Computed values

YbCoNiSi2 (space group F222) by MACE-MPA-0 (machine-learned potential) → ΔH_mix relative to YbNi2Si2 (I4/mmm) and YbCo2Si2 (I4/mmm) 0.616 meV per atom
Yb2Co3NiSi4 (space group C222) by DFT-HSE06 (remark: doubtful: it includes the strain energy of another functional's geometry) → ΔH_mix relative to YbNi2Si2 (I4/mmm) and YbCo2Si2 (I4/mmm) 4.070 meV per atom